First-principles data

Compound & Space group & Case & Theory & Remark & Result \\
\hline
β-silicon nitride & P6$_3$/m & Al replacing Si next to a Si-on-N antisite defect (Al$_\text{Si}$–Si$_\text{N}$), ground-state configuration in each charge state & DD-r2SCAN & the pair may not be bound; not checked against measurements & lowest principal elastic dipole moment at charge -2 and E$_F$ = E$_v$ (positive sign: defect expands the lattice) 11.2 eV; intermediate principal value of the elastic dipole tensor (positive = expansive) for charge state -2, Fermi level at the VBM 29.1 eV; maximum eigenvalue of the elastic dipole tensor P$_{ij}$ for q = -2 and E$_F$ = E$_{VBM}$ (positive = expansive) 36.0 eV \\
monoclinic gallium(III) oxide & - & Ti replacing Ga next to a vacancy on the Ga sublattice (Ti$_\text{Ga}$–V$_\text{Ga}$), ground-state configuration in each charge state & r2SCAN meta-GGA & not checked against measurements & lowest principal elastic dipole moment at charge -2 and E$_F$ = E$_v$ (positive sign: defect expands the lattice) -7.5 eV; intermediate principal value of the elastic dipole tensor (positive = expansive) for charge state -2, Fermi level at the VBM 5.2 eV; maximum eigenvalue of the elastic dipole tensor P$_{ij}$ for q = -2 and E$_F$ = E$_{VBM}$ (positive = expansive) 9.6 eV \\
diamond cubic Si & Fd-3m & Sb on Si's site next to interstitial N, in its lowest form at each charge & DD-r2SCAN & - & lowest principal elastic dipole moment at charge +2 and E$_F$ = E$_v$ (positive sign: defect expands the lattice) 0.1 eV; intermediate principal value of the elastic dipole tensor (positive = expansive) for charge state +2, Fermi level at the VBM 13.4 eV; maximum eigenvalue of the elastic dipole tensor P$_{ij}$ for q = +2 and E$_F$ = E$_{VBM}$ (positive = expansive) 21.3 eV \\
4H-silicon carbide & - & Mg replacing Si next to P replacing Si (Mg$_\text{Si}$–P$_\text{Si}$), ground-state configuration in each charge state & DD-r2SCAN & not checked against measurements & lowest principal value of the force dipole tensor at defect charge q = 0 (positive when it dilates the crystal) 3.2 eV; P$_2$ (q = 0), elastic dipole tensor eigenvalue with P$_1$ ≤ P$_2$ ≤ P$_3$ (positive for expansion) 6.8 eV; largest eigenvalue of the defect force-dipole tensor at charge 0 (positive when the defect expands the lattice) 10.9 eV \\